Simulation summary

At the vdW-DF-cx level, Sm(OH)S·2H<sub>2</sub>O in Cm shows a heat of formation of -1.39 eV per atom. At the GGA-PBE level, EuLiAs in P6<sub>3</sub>/mmc shows a volume per atom of 22.1 Å3/atom. At the r²SCAN level, Ga<sub>2</sub>PtLi in Fm-3m shows a ρ<sub>calc</sub> of 9.98 g cm⁻³, an atomisation energy per atom of 3.89 eV per atom and a Fermi-level density of states of 0.21 per eV per atom. At the PBE linear response, mean field level, NiCo2FeSe4 in I-4 (transition: Curie) shows a mean-field T<sub>C</sub> from linear-response exchange parameters of 566 K. According to r²SCAN, Mn<sub>2</sub>SrAs<sub>2</sub> in I4/mmm has a heat of formation of -0.92 eV per atom. At the derived from the filling of voids (a learned potential's choice of filling) level, FeMgF<sub>6</sub> in P-1 (element: Li) shows a theoretical specific capacity for lithium insertion of 133 mAh/g. According to HSE06, NaAg(CN)2 in C2/c has a computed electronic band gap of 4.07 eV. According to GGA-PBE, BaSiOS<sub>2</sub> in I-42m has a computed minimum direct energy gap of 3.01 eV. At the GGA-PBE level, La2Mg2Pd9Al6 in R-3m shows a total magnetic moment per atom of 0.00 Bohr magnetons per atom. According to r²SCAN+U, Co<sub>2</sub>Ag<sub>3</sub>F<sub>7</sub> in Imm2 has a ρ<sub>calc</sub> of 6.05 g cm⁻³ and a formation energy ΔE<sub>cp</sub> relative to the most competing phases of 45 meV per atom. According to r²SCANh, ZnSiAsP in I2<sub>1</sub>2<sub>1</sub>2<sub>1</sub> has a computed minimum direct energy gap of 1.95 eV, a ρ<sub>calc</sub> of 4.12 g cm⁻³ and a formation energy ΔE<sub>cp</sub> relative to the most competing phases of 8 meV per atom. At the G0W0 with the Bethe-Salpeter equation (from r²SCAN) level, K2HfS3 in Fddd shows a G0W0-BSE energy of the first direct exciton of 3.31 eV and a computed electron–hole binding energy counted in the optical gap E<sub>opt</sub> of 0.57 eV. At the r²SCAN level, AlMn<sub>9</sub> in P2<sub>1</sub> shows a heat of formation of -0.05 eV per atom. At the r²SCAN+D4 level, PNH<sub>3</sub>Br<sub>3</sub> in C2/m shows a computed minimum direct energy gap of 2.12 eV. At the HSEsol level, Tl2SiSe3 in P-1 shows a total magnetic moment per atom of 0.00 Bohr magnetons per atom. At the r²SCAN level, Fe2V2O7 in P-1 shows a total magnetic moment per atom of 0.00 Bohr magnetons per atom.